Formula, Symmetry, System, Method, Remark, Result
"Si0.5Ge0.5(100)-(2×1), with one Cl on each dimer atom", -, "etch step Cl2(g) → Cl (held as an anion, near the surface but with no covalent bond to it) + Cl (on the site's own Si and its neighbour Ge), with the surface's Si-Ge parted (the first reaction of Cl2 near the Si-Ge back bond of (*Ge)(*GeCl)(*Si)SiCl), 1.22 nm² cell", RPBE//r2SCAN+rVV10, r2SCAN+rVV10 missed its lab check on barriers; another bond may react more easily; one random arrangement of the alloy, ΔE‡ relative to the adsorbed state 1.00 eV; E_TS relative to the separated reactants 1.12 eV; activation barrier in the reverse direction 0.42 eV; max_(i<j) (E_j − E_i) along the reaction path 1.12 eV
amorphous In-Ga-Zn oxide (In:Ga:Zn = 5:1:6), -, "O atom (neighbours Zn at 1.91 Å (which has 4 O), In at 2.15 Å (5 O), In at 2.35 Å (6 O), In at 2.43 Å (6 O); 2.79 Å from the defect) at an O vacancy (charge +2; the missing O was bonded to 2 In and 2 Zn; nearest metals Zn at 1.9 Å, In at 2.2 Å, In at 2.3 Å, Zn at 2.6 Å and Ga at 3.2 Å)", r2SCAN, "such values missed their lab check; a learned potential made the glass; the sign means little, as η is near 1", ¹⁷O quadrupolar coupling constant C_Q 3.17 MHz; asymmetry parameter η of the electric field gradient tensor 0.88
the reaction MoO2I2* → MoO2I* + I* on Si-terminated hexagonal MoSi2(10-11), -, -, harmonic transition-state theory on r2SCAN+rVV10//rev-vdW-DF2, the same calculation in rev-vdW-DF2 missed its lab check on barriers; it probably has a faster way to split, log10 of the forward rate constant in s⁻¹ at 200 °C 12.0; log10 of the forward rate constant in s⁻¹ at 300 °C 12.0; log10 of the forward rate constant in s⁻¹ at 400 °C 12.1; log10 of the reaction probability per incident gas molecule at 300 °C 0.0
hydrolytic cleavage of the silicon–nitrogen bond of the SiCN model compound Si(NH₂)₃-N(CH₃)SiH₃ facilitated by aqueous H₃PO₄, -, "3 extra explicit H2O, [etchant] = 1 M, associative pathway", B3LYP-D4/C-PCM, "this method missed its lab check; probably overstates the barrier, as another protonated group would leave first; rough, as its top isn't a saddle; B3LYP-D4 and ωB97M-V disagree, so the saddle may be misplaced; ωB97M-V's Si-N barriers are far below those from measured etch rates", "Gibbs free energy rise ΔG (25 °C, between the two barrier-defining points of ωB97M-V) 47.0 kJ mol⁻¹"
substitution step from [MoF₂(OH)₂(H₂O)₂] + HF to [MoF₃(OH)(H₂O)₂] + H₂O in water, -, -, LC-ωPBE-D3(BJ)/SMD//B3LYP-D4 with no outer waters, "not checked against measurements, and ωB97M-V/SMD's mean absolute error on binding constants is 8.1 log units", log_10 K (25 °C) 7.0
O vacancy with added H near the interface of orthorhombic Hf0.5Zr0.5O2(100) on amorphous SiO2, -, located 0.7 Å inside the orthorhombic Hf₀.₅Zr₀.₅O₂ layer from interface 1, r2SCAN, one site in one model; a metastable level in HSE06; the passivant doesn't stay bonded at the defect; its depth differs with its charge; the same calculation in HSE06 missed its lab check, (+2/+1) charge transition level above the VBM of orthorhombic Hf₀.₅Zr₀.₅O₂ 1.11 eV
"aqueous conversion of [In(C9H6NO)(H2O)4]²⁺ (octahedral, singlet, ligand bound by 1 phenolic O and 1 ring N) to [In(C9H7NO)(OH)(H2O)4]²⁺ (octahedral, singlet, ligand bound by 1 phenolic O, protonated at ring N)", -, "balanced by liquid water; ligand, in any protonation state: 8-hydroxyquinolinate", r2SCAN-D4/SMD//B3LYP-D4 with no outer waters, not checked against measurements; a structure keeps a stray imaginary mode, standard ΔG at 25 °C 26.1 kJ mol⁻¹
isolated neutral Kr–Ru diatomic system, -, "lowest electronic state found, interaction energy divided by the bare nuclear Coulomb repulsion", scalar-relativistic r2SCAN, not checked against measurements, Coulomb screening factor for atoms 2.4 Å apart 7.39e-05; Coulomb screening factor for atoms 2.6 Å apart 3.49e-05; Coulomb screening factor for atoms 2.8 Å apart 1.55e-05; Coulomb screening factor for atoms 3 Å apart 5.8e-06; Coulomb screening factor for atoms 3.25 Å apart 3.1e-08
the gas-phase dissociative ionization e⁻ + Mg(OMe)2 → Mg(OMe) + OCH3⁺ (rearranged) + 2 e⁻, -, -, ωB97M-V//ωB97X-D3(BJ), not checked against measurements, thermodynamic threshold energy at 0 K 11.23 eV
Si, Fd-3m, "ordered alloy with Bi on 1 of 16 Si sites, neutral Si15Bi cell of symmetry F-43m", RPBE, -, mean a-axis lattice parameter in terms of the host cell 5.583 angstrom
non-crystalline In–Ga–Zn oxide with [In]:[Ga]:[Zn] = 1:1:2, -, "O atom (bonded to 2 In and 2 Zn; 3.87 Å from the defect) at an O vacancy holding one H (charge +1; as H on metal; the missing O was bonded to 3 In and 1 Zn; nearest metals Zn at 1.9 Å, In at 2.2 Å, In at 2.3 Å, In at 2.7 Å and Zn at 3.6 Å)", LAK on r2SCAN geometries, such values missed their lab check; a learned potential made the glass; includes a lasting rearrangement of the glass, ¹⁷O quadrupolar coupling constant C_Q 1.74 MHz
gaseous TaCl3I, -, name: trichloroiodotantalum, ωB97M-V without VV10//ωB97X-D3(BJ), not checked against measurements, mean static electronic polarizability volume α′ 18.1 Å3
interstitial O in amorphous InGaZnO4 of low density (5.24 g/cm³), -, "at a site where it rests at charge 0 as a peroxide ion, with O bonded to Zn at 1.96 Å, Zn at 2.10 Å, In at 2.23 Å, and O bonded to Zn at 2.01 Å, In at 2.32 Å, Fermi level at the conduction band minimum, against ½O2", HSE06, "a learned potential made the glass; not checked against measurements, and a related check on crystals missed; one site in one model", ΔE_f (charge 0) 0.86 eV; ΔE_f (charge -2) -1.05 eV
zinc-blende AsIn, F4̄3m, C interstitial defect (Cᵢ), r2SCAN+rVV10, a lower state may be missing; the spin is unsure, number of unpaired spins in charge state +1 1; μ_C in the PAW sphere at defect charge state q = +1 0.38 μB
isolated neutral Ne–Tc diatomic system, -, "lowest state found, referenced to the free atoms", scalar-relativistic CCSD(T), not checked against measurements, V(r = 2.2 Å) 0.822 eV; V(r = 2.4 Å) 0.495 eV; V(r = 2.6 Å) 0.305 eV; V(r = 2.8 Å) 0.187 eV
removal of OAc from gaseous GeCl₃(OAc) to leave GeCl₃, -, -, r2SCAN-D4//ωB97X-D3(BJ), not checked against measurements, bond dissociation energy (BDE) at 0 K 3.31 eV
unimolecular gas-phase decomposition of Cu(NH₃) to Cu + NH₃, -, -, PBE0-D3(BJ)//ωB97X-D3(BJ), not checked against measurements, bond dissociation energy (BDE) at 0 K 0.52 eV
Ti, P6₃/mmc, under [21̄1̄0] uniaxial tensile stress, PBEsol, "not checked against measurements; in r2SCAN the structure is unstable, or nearly so, even before it's strained; sensitive to the electronic smearing; earlier instabilities weren't tested", critical engineering strain ε_c at peak tensile stress 6.2 %
CuAl2, I4/mcm, "free-standing 3.11 nm thick (110) film, 29 atomic layers, both faces Al-terminated and cut 1.35 Å above the next Al layer, 300 K, current along [1-1-1]", RPBE on rescaled r2SCAN geometries, not checked against measurements, ballistic-limit G/W (chemical potential shift Δμ = -0.2 eV) 31.8 G₀/nm; ballistic-limit G/W (chemical potential shift Δμ = -0.1 eV) 33.3 G₀/nm; ballistic-limit G/W (chemical potential shift Δμ = +0.1 eV) 31.8 G₀/nm; ballistic-limit G/W (chemical potential shift Δμ = +0.2 eV) 29.9 G₀/nm
"electron-induced breakup of a free CH₂(SiH₃)₂ molecule into structurally rearranged SiH₃CH₂SiH₂⁺, a neutral hydrogen atom and 2 outgoing electrons", -, "parent molecule: 1,3-disilapropane", B2GP-PLYP-D3(BJ)//ωB97X-D3(BJ), not checked against measurements, thermodynamic threshold energy at 0 K 10.42 eV
isolated neutral C–V diatomic system, -, "lowest state found, referenced to the free atoms", scalar-relativistic MP2, not checked against measurements, V(r = 0.1 Å) 10054.0 eV; V(r = 0.125 Å) 7047.9 eV; V(r = 0.15 Å) 5183.2 eV; V(r = 0.2 Å) 3029.4 eV; V(r = 0.25 Å) 1887.1 eV; V(r = 0.3 Å) 1240.2 eV
a free-standing (111) film of 5 cation layers cut from monoclinic (P21/c) Hf0.5Zr0.5O2, -, "Hf and Zr in alternate planes, with 1 × (O replaced by 2 F) on each face per 49 Å² cell", PBEsol on r2SCAN+rVV10 geometries, not checked against measurements, "surface energy (mean of both faces, relative to the crystal and free HF and H2O at 0 K) 0.63 J m⁻²; relative energy (references: monoclinic P21/c bulk, free HF and free H₂O, 0 K) 193.7 meV per cation; formation energy of the F-substituted slab from the clean slab and HF with loss of H₂O, per O replaced by 2 F (negative if favourable) -2.159 eV; vacuum-level difference ΔE_vac between the two sides (absolute value) 0.02 eV"
"SiO₂ (amorphous, Si:OH = 6:1, model formula Si₃₆O₇₅H₆)", -, "reaction Si-O + NH3 → Si-NH2 + H-O of one molecule with one Si-O bond, attack on the Si of an SiO4 unit at one 1.64 Å bond chosen for a low saddle point, leaving O shared by 2 Si with a bridging angle of 120°", r2SCAN on r2SCAN+rVV10 geometries, not checked against measurements; the glass is a bond-switching model, ΔE(free molecule + empty glass → pre-reaction complex) -0.36 eV
non-crystalline Si₃N₄ with 4.3 surface NH₂ and 4.3 surface NH per square nanometer, -, "reaction N-H* + SiPh(OMe)3 → N-SiPh(OMe)2* + MeOH (SiPh(OMe)3 = trimethoxy(phenyl)silane), 1.16 nm² periodic slab, gas held at 10 Pa", transition-state theory on HSE06-D3(BJ)//r2SCAN+rVV10, r2SCAN+rVV10 missed its lab check on sticking probabilities; its edge-sharing tetrahedra may be unusually reactive; one patch of a glass that a learned potential made; the adsorbed and transition states count from slightly different forms of the surface; the slab has a lower form, "log10(net TOF / s⁻¹) at 150 °C, without competing reactions -5.8; log10(net TOF / s⁻¹) at 250 °C, without competing reactions -5.4; log10(net TOF / s⁻¹) at 350 °C, without competing reactions -5.1; log10(net TOF / s⁻¹) at 450 °C, without competing reactions -4.9"
anatase TiO₂ with 1 Ti replaced by Hf in a supercell of 8 formula units, -, P4̄2m structure at its equilibrium lattice parameters, DD-PBE0 on r2SCAN+rVV10 geometries, not checked against measurements, theoretical VBM–CBM gap 3.58 eV
gaseous TaHF2, -, name: difluorohydridotantalum, ωB97X-D3(BJ), a ground state's spin is unsure, harmonic frequency 1 of 6 (lowest to highest) 142 1/cm; harmonic frequency 2 of 6 (lowest to highest) 199 1/cm; harmonic frequency 3 of 6 (lowest to highest) 559 1/cm; harmonic frequency 4 of 6 (lowest to highest) 679 1/cm; harmonic frequency 5 of 6 (lowest to highest) 680 1/cm; harmonic frequency 6 of 6 (lowest to highest) 1904 1/cm
"initially bare cubic TaN(100), after adsorbing 15.6 Cl per nm²", -, "reaction Cl(g) → Cl(surface), 0.77 nm² cell", RPBE//r2SCAN+rVV10, "not checked against measurements; a rebuilt layer, which a real surface needn't reach; r2SCAN+rVV10's magnetism here may be an artefact; the slab may be too thin; the starting surface has a lower form", "avg. reaction energy, zero to current coverage -3.18 eV"
"SiHI₂_ad → SiI₂_ad + H_ad on RhSi(011) (MnP-type, Si-terminated, axes b < a < c)", -, -, rev-vdW-DF2, this method missed its lab check, activation energy from the adsorbed reactant 0.34 eV
isolated neutral S–Ta diatomic system, -, "lowest electronic state found, classical scattering, repulsive part of the potential, vs. center-of-mass energy", scalar-relativistic Hartree-Fock, not checked against measurements, diffusion cross section at 100 eV 4.14 Å²; diffusion cross section at 300 eV 2.53 Å²; diffusion cross section at 1000 eV 1.32 Å²; diffusion cross section at 3000 eV 0.678 Å²
water-solvated [Zn(H₂P₂O₇)(H₂O)₄] complex, -, "octahedral, singlet, ligand bound by 2 phosphoryl O, protonated at phosphoryl O ×2; ligand, in any protonation state: pyrophosphate", ωB97M-V/SMD//B3LYP-D4 with no outer waters, -, IAO charge on Zn 1.57 e; partial charge of the coordinated H₂P₂O₇ group in the intrinsic atomic orbital basis -1.77 e; mean IAO partial charge on the H₂O ligands 0.05 e; IAO charge on the most positive H 0.443 e
homogeneous gas reaction WCl₆ + SiCl₃ → WCl₅ + SiCl₄ (abstraction route), -, -, collision theory for hard spheres 5 Å across, "not checked against measurements; no saddle was found, and the real rate may be far lower; one step's saddle wasn't found in DFT", upper bound on log10(k_∞/cm³ molecule⁻¹ s⁻¹) at 100 °C -9.7; upper bound on log10(k_∞/cm³ molecule⁻¹ s⁻¹) at 200 °C -9.6; upper bound on log10(k_∞/cm³ molecule⁻¹ s⁻¹) at 300 °C -9.6; upper bound on log10(k_∞/cm³ molecule⁻¹ s⁻¹) at 400 °C -9.5
dried a-SiO₂ slab with a free OH coverage of 1.4 nm⁻² and strained Si exposed at the surface, -, "C atom (in C3H7O; bonded to 3 H and C; one of 2 alike) of reacted iPrOH (split into C3H7O (on Si) and H (on O)), at a coverage of 0.69/nm²", r2SCAN ΔSCF on r2SCAN+rVV10 geometries, "its lab check passed, but had no case like this; one small patch, and a learned potential made the glass; the surface is metastable, as it has a lower form; other products may be lower", C 1s core-electron binding energy (CEBE) from the adsorbate-free substrate's vacuum level on a scale anchored to one measured line 290.39 eV